compound, space group, case, method, calculated energy band gap [eV], expt.
monoclinic TaMo3ReS10, Cm, "2D form, 2L", HSE12s, 0.70, -
PdPt2Sb2, R-3m, "(11-20) surface, 8.0 Å film", DFT-HSE06, 0.00, -
tetragonal Rh2AgCu3, P4/mmm, -, DFT-HSE06, 0.00, -
Ta10Nb, -, "(001) film, about 7 Å thick ({510} on the underlying cubic axes)", DFT-HSE06, 0.00, -
InGeGaTe3, Fmm2, -, HISS, 0.00, -
rhombohedral Pb2CdSnTe4, R3m, -, DFT-HSE06, 0.53, -
Zr2Ru3PdSi3, Amm2, -, DFT-HSE06, 0.00, -
monoclinic KAuCdS2, P2/c, -, SCAN+rVV10, 2.31, -
tetragonal LaZnNiGe2(100), I-4m2, 4.1-Å-thick slab, DFT-PBEsol, 0.00, -
cubic RhPdZnGa, F-43m, -, DFT-HSE06, 0.00, -
monoclinic HfZr2NbS8, C2/m, "2D form, 2L", rev-vdW-DF2, 0.00, -
rhombohedral Cu6SeS3Cl4, R3, -, PBEsol+DMFT, 0.00, -
tetragonal V2Mo(110), I4/mmm, 8.5-Å-thick slab, DFT-r2SCAN, 0.00, -
triclinic Ag2CdGeSe2Te2, P1, -, DFT-HSE06, 0.76, -
WMoCrC3, P3m1, "(11-20) surface, 7.1 Å film", HSEsol, 0.00, -
GdCrO4, I41/amd, "(110) surface, 7.6 Å film", DFT-HSE06, 0.00, -
tetragonal Y2SiS, I4_1/amd, -, vdW-DF2, 0.00, -
cubic Cs2KCrBr6, Fm-3m, -, DFT-HSE06, 2.98, -
orthorhombic Fe5PtPdNi3, Amm2, -, DFT-HSE06, 0.00, -
tetragonal Ca4YIn5(110), P4/mmm, 8.0-Å-thick slab, DFT-HSE06, 0.00, -
tetragonal TiNi3Zn2(110), P4/mmm, 7.7-Å-thick slab, DFT (LDA), 0.00, -
BiSBr, P21/m, -, HISS, 2.39, BiSBr (Pnma): optical gap = 1.96 eV (optical absorption)
orthorhombic LaSeCl(100), Pnma, 7.5-Å-thick slab, DFT (LDA), 1.64, -
Ba2CN2Br2, C2/m, "(010) surface, 4.6 Å film", DFT-HSE06, 4.08, -